Simulation summary

r²SCAN gives a free-standing 0.94 nm thick (10-10) film of Ru (space group P63/mmc) (8 atomic layers, both faces Ru-terminated and cut 0.78 Å above the next layer, 300 K, current along [0001]) (remark: not checked against measurements; magnetic here, unlike the bulk, perhaps spuriously; functionals differ widely on its moments) a width-normalised Sharvin conductance GSh/W of 13.5 G₀/nm, an area-normalized ballistic conductance of 1.12 ×10¹⁵ S/m², a ratio of ballistic conductance per cross-sectional area to that of the bulk of 0.664, a CRTA conductivity divided by the bulk value at identical τ of 0.382 and a relative contribution of the majority spin channel to the total ballistic conductance of 57 %.
PBEsol on rescaled r2SCAN geometries predicts that a free-standing 1.36 nm thick (110) film of MoSi2 (space group I4/mmm) (6 atomic layers, 300 K, current along [1-10]) (remark: not checked against measurements) has a ballistic conductance per unit width at E − EF = -0.2 eV of 5.20 G₀/nm, a ballistic conductance per unit width at E − EF = -0.1 eV of 4.55 G₀/nm, a ballistic conductance per unit width at E − EF = +0.1 eV of 8.19 G₀/nm and a ballistic conductance per unit width at E − EF = +0.2 eV of 8.99 G₀/nm.
RPBE on rescaled r2SCAN geometries gives an unsupported (0001) film with a thickness of 2.98 nm, made of WC (tungsten carbide) (space group P-6m2, #187) (21-atomic-layer slab, W termination on both surfaces, 300 K, current ∥ [1-100]) (remark: not checked against measurements) a ballistic conductance per unit width at E − EF = -0.2 eV of 15.6 G₀/nm, a ballistic conductance per unit width at E − EF = -0.1 eV of 14.2 G₀/nm, a ballistic conductance per unit width at E − EF = +0.1 eV of 10.4 G₀/nm and a ballistic conductance per unit width at E − EF = +0.2 eV of 9.29 G₀/nm.
PBEsol on rescaled r2SCAN geometries predicts that a free-standing 3.03 nm thick (111) film of IrAl (space group Pm-3m) (35 atomic layers, both faces Al-terminated, 300 K, current along [1-21]) (remark: not checked against measurements) has a ballistic conductance per unit width at E − EF = -0.2 eV of 13.9 G₀/nm, a ballistic conductance per unit width at E − EF = -0.1 eV of 12.2 G₀/nm, a ballistic conductance per unit width at E − EF = +0.1 eV of 11.8 G₀/nm and a ballistic conductance per unit width at E − EF = +0.2 eV of 11.9 G₀/nm.
PBEsol on rescaled r2SCAN geometries gives an unsupported (100) film with a thickness of 0.92 nm, made of ZrN (zirconium nitride) (space group Fm-3m, #225) (4-layer slab at 300 K, current in the [011] direction) (remark: not checked against measurements) a width-normalised Sharvin conductance GSh/W of 12.6 G₀/nm, an area-normalized ballistic conductance of 1.08 ×10¹⁵ S/m², a ratio of ballistic conductance per cross-sectional area to that of the bulk of 0.939 and a CRTA conductivity divided by the bulk value at identical τ of 0.775.
RPBE on rescaled r2SCAN geometries gives an unsupported (111) film with a thickness of 1.15 nm, made of Al (aluminum) (space group Fm-3m, #225) (5-layer slab at 300 K, current in the [1-21] direction) (remark: not checked against measurements) a width-normalised Sharvin conductance GSh/W of 20.8 G₀/nm, an area-normalized ballistic conductance of 1.38 ×10¹⁵ S/m², a ratio of ballistic conductance per cross-sectional area to that of the bulk of 0.929 and a CRTA conductivity divided by the bulk value at identical τ of 0.777.
RPBE on rescaled r2SCAN geometries gives an unsupported (100) film with a thickness of 0.45 nm, made of RuAl (ruthenium aluminide) (space group Pm-3m, #221) (3-atomic-layer slab, Al termination on both surfaces, 300 K, current ∥ [010]) (remark: not checked against measurements) a width-normalised Sharvin conductance GSh/W of 3.63 G₀/nm, an area-normalized ballistic conductance of 0.621 ×10¹⁵ S/m², a ratio of ballistic conductance per cross-sectional area to that of the bulk of 0.500, a CRTA conductivity divided by the bulk value at identical τ of 0.359 and a relative contribution of the majority spin channel to the total ballistic conductance of 71 %.
PBEsol on rescaled r2SCAN geometries predicts that an unsupported (110) film with a thickness of 1.78 nm, made of Mo (molybdenum) (space group Im-3m, #229) (8-layer slab at 300 K, current in the [001] direction) (remark: not checked against measurements) has a width-normalised Sharvin conductance GSh/W of 32.2 G₀/nm, an area-normalized ballistic conductance of 1.41 ×10¹⁵ S/m², a ratio of ballistic conductance per cross-sectional area to that of the bulk of 1.07 and a CRTA conductivity divided by the bulk value at identical τ of 0.928.
PBEsol on rescaled r2SCAN geometries gives a free-standing 0.51 nm thick (10-10) film of TaN (space group P-6m2) (4 atomic layers, unlike faces with the top one Ta-terminated, 300 K, current along [1-210]) (remark: not checked against measurements; a lower magnetic state may have been missed) a width-normalised Sharvin conductance GSh/W of 5.54 G₀/nm, an area-normalized ballistic conductance of 0.848 ×10¹⁵ S/m², a ratio of ballistic conductance per cross-sectional area to that of the bulk of 18.3 and a CRTA conductivity divided by the bulk value at identical τ of 19.9.
r²SCAN gives an unsupported (111) film with a thickness of 1.11 nm, made of Ir (iridium) (space group Fm-3m, #225) (5-layer slab at 300 K, current in the [1-21] direction) (remark: not checked against measurements; its moments are unsure) a width-normalised Sharvin conductance GSh/W of 25.0 G₀/nm, an area-normalized ballistic conductance of 1.75 ×10¹⁵ S/m², a ratio of ballistic conductance per cross-sectional area to that of the bulk of 0.878 and a CRTA conductivity divided by the bulk value at identical τ of 0.756.
PBEsol on rescaled r2SCAN geometries gives an unsupported (110) film with a thickness of 1.88 nm, made of CoSi2 (cobalt disilicide) (space group Fm-3m, #225) (10-layer slab at 300 K, current in the [1-10] direction) (remark: not checked against measurements) a width-normalised Sharvin conductance GSh/W of 16.3 G₀/nm, an area-normalized ballistic conductance of 0.673 ×10¹⁵ S/m², a ratio of ballistic conductance per cross-sectional area to that of the bulk of 0.837 and a CRTA conductivity divided by the bulk value at identical τ of 0.720.
PBEsol + non-self-consistent spin-orbit coupling on rescaled r2SCAN geometries gives an unsupported (10-10) film with a thickness of 1.12 nm, made of MoP (molybdenum phosphide) (space group P-6m2, #187) (thickness: 8 atomic layers, non-equivalent faces, top termination: P, top-side adsorbate: F (ordered, 9.7 atoms/nm²), T = 300 K, J ∥ [1-210]) (remark: not checked against measurements) a width-normalised Sharvin conductance GSh/W of 7.81 G₀/nm, an area-normalized ballistic conductance of 0.544 ×10¹⁵ S/m², a ratio of ballistic conductance per cross-sectional area to that of the bulk of 0.867, a CRTA conductivity divided by the bulk value at identical τ of 0.607 and a ballistic conductance normalized to the clean-film value in the same crystallographic direction of 0.973.
r²SCAN gives an unsupported (111) film with a thickness of 3.08 nm, made of Rh (rhodium) (space group Fm-3m, #225) (14-layer slab at 300 K, current in the [1-21] direction) (remark: not checked against measurements; magnetic here, unlike the bulk, perhaps spuriously; functionals differ widely on its moments) a width-normalised Sharvin conductance GSh/W of 71.2 G₀/nm, an area-normalized ballistic conductance of 1.79 ×10¹⁵ S/m², a ratio of ballistic conductance per cross-sectional area to that of the bulk of 0.777, a CRTA conductivity divided by the bulk value at identical τ of 0.652 and a relative contribution of the majority spin channel to the total ballistic conductance of 49 %.
RPBE on rescaled r2SCAN geometries gives an unsupported (100) film with a thickness of 1.22 nm, made of PtAl (space group P2_13, #198) (10 atomic planes, Al/Pt-terminated top and bottom, each cut 0.92 Å above the next Al/Pt plane, 300 K, J ∥ lower-σ in-plane <100> axis) (remark: not checked against measurements) a ballistic conductance per unit width at E − EF = -0.2 eV of 4.82 G₀/nm, a ballistic conductance per unit width at E − EF = -0.1 eV of 4.92 G₀/nm, a ballistic conductance per unit width at E − EF = +0.1 eV of 5.71 G₀/nm and a ballistic conductance per unit width at E − EF = +0.2 eV of 5.44 G₀/nm.
r²SCAN predicts that an unsupported (110) film with a thickness of 0.61 nm, made of NiAl (nickel monoaluminide) (space group Pm-3m, #221) (3-layer slab at 300 K, current in the [001] direction) (remark: not checked against measurements) has a width-normalised Sharvin conductance GSh/W of 9.31 G₀/nm, an area-normalized ballistic conductance of 1.19 ×10¹⁵ S/m², a ratio of ballistic conductance per cross-sectional area to that of the bulk of 1.20 and a CRTA conductivity divided by the bulk value at identical τ of 0.959.
RPBE on rescaled PBEsol geometries predicts that an unsupported (111) film with a thickness of 4.98 nm, made of Pt (platinum) (space group Fm-3m, #225) (22-layer slab at 300 K, current in the [10-1] direction) (remark: not checked against measurements) has a width-normalised Sharvin conductance GSh/W of 115 G₀/nm, an area-normalized ballistic conductance of 1.76 ×10¹⁵ S/m², a ratio of ballistic conductance per cross-sectional area to that of the bulk of 0.874 and a CRTA conductivity divided by the bulk value at identical τ of 0.724.